First-principles data

InGaZnO4 (amorphous, low density, 5.53 g/cm³), O atom (bonded to 1 In and 2 Ga; 2.76 Å from the defect) (the higher in coupling of 2 such) at an O vacancy holding two H (charge +2; as one H on metal and a hydroxyl; the missing O was bonded to 2 In, 1 Ga and 1 Zn; nearest metals Ga at 1.7 Å, Zn at 2.0 Å, In at 2.6 Å, In at 2.9 Å and Ga at 3.1 Å) | HSE06 on r2SCAN geometries (remark: such values missed their lab check; a learned potential made the glass) | nuclear quadrupole coupling constant C_Q of ¹⁷O: 6.35 MHz